Computed values

clean (-111) face of ZrO2 in the monoclinic phase, Si atom (bonded to 2 H and 2 N, and to O of the surface) of intact adsorbed SiH2(NEt2)2, coverage 0.75 per nm² by r2SCAN+rVV10 -> shortest Si–H bond 1.57 angstrom, largest bond length d(Si–H) 1.60 angstrom, shortest Si–N bond 1.73 angstrom, largest bond length d(Si–N) 1.84 angstrom, Si–O(surf) bond length 1.72 angstrom, Δz above the uppermost heavy atom of the adsorbate-free surface 1.1 angstrom
bare AlN (10-10) substrate, Si atom (in SiH3; bonded to 3 H, and to N of the surface) of the adsorbed product of the step SiH3(NiPr2) → SiH3* + NiPr2*, coverage 1.08 per nm² by r2SCAN+rVV10 (remark: the product may have lower forms) -> shortest Si–H bond 1.47 angstrom, largest bond length d(Si–H) 1.61 angstrom, Si–N(surf) bond length 1.72 angstrom, Δz above the uppermost heavy atom of the adsorbate-free surface 1.7 angstrom
bare Mo(110), Si atom (in C4H11NSi; bonded to 2 H and N, and to 3 Mo of the surface) of reacted SiH3(NEt2) (split into C4H11NSi (on Mo) and 2 × H (on Mo)), coverage 0.89 per nm² by r2SCAN+rVV10 (remark: other products may be lower) -> shortest Si–H bond 1.49 angstrom, largest bond length d(Si–H) 1.63 angstrom, Si–N bond length 1.85 angstrom, shortest Si–Mo_surf bond distance 2.50 angstrom, largest Si(adsorbate)–Mo(surface) bond distance 2.71 angstrom, Δz above the uppermost heavy atom of the adsorbate-free surface 2.1 angstrom
Ru(0001) surface with a 1/4 ML p(2×2) oxygen adlayer in hcp hollow sites, Si atom (bonded to 2 H and 2 N) of intact adsorbed SiH2(NHtBu)2, coverage 0.57 per nm² by r2SCAN+rVV10 (remark: at best metastable, as a reacted form is lower) -> shortest Si–H bond 1.48 angstrom, largest bond length d(Si–H) 1.59 angstrom, shortest Si–N bond 1.69 angstrom, largest bond length d(Si–N) 1.71 angstrom, Δz above the uppermost heavy atom of the adsorbate-free surface 1.9 angstrom